We ran r2SCAN+rVV10 with HSE06 band edges on P4/mmm MnPt(001) on Pbam Bi2Al4O9(001) (remark: this method failed a lab check: a barrier's change between two metals on one substrate) and found that its electron barrier is 1.36 eV and its hole barrier is 2.50 eV.

When Mo(110) on TaSi2(11−21) (C40 structure) is calculated with r2SCAN+rVV10 (remark: this method failed its lab check), the work of separation is 4.52 J/m², the work of adhesion (at most twice the metal's surface energy) is 4.52 J/m² and the contact angle is 70 degrees.

We ran r2SCAN+rVV10 on orthorhombic Pd3Te2 (110) grown on orthorhombic CuTe (001) and found that its work of separation is 0.55 J/m², its shortest distance across is 2.77 Å and its contact potential is 0.21 eV.

We ran r2SCAN+rVV10 on trigonal HfS2 (0001) grown on β-Lu2Si2O7 (010) and found that its work of separation is 0.44 J/m², its shortest distance across is 2.80 Å and its interface dipole is -0.03 eV.

When a-Al2O3 with a HfSr overlayer is calculated with r2SCAN (remark: a learned potential made the glass), the work function of the parted electrode is 2.578 eV and the unrelaxed work of separation is 2.660 J/m².

We ran r2SCAN+rVV10 on rhombohedral RbTbS2 (10-14) grown on monoclinic ZnAs2 (010) and found that its work of separation is 0.33 J/m², its shortest distance across is 3.08 Å and its interface dipole is -0.16 eV.

When a TiCr2/GaN (000-1) Schottky contact is calculated with r2SCAN with HSE06 band edges (remark: this method failed its lab check), the electron barrier is 0.94 eV and the hole barrier is 2.21 eV.

We ran r2SCAN on a Cu3Se2/Si (001) Schottky contact and found that its interface energy is 0.42 J/m².